First-principles data

- Nb3 Te1 [#223], Br atom occupying a Te lattice site, 1 in 16: rMS-RPBEl density of states within about 0.4 eV of the Fermi level 0.535 states/eV per atom
- D022 NbPd3 [I4/mmm], Ge substituting for Pd (site 1 of 2), 6.67% Ge: MS-B86bl density of states within about 0.4 eV of the Fermi level 0.533 states/eV per atom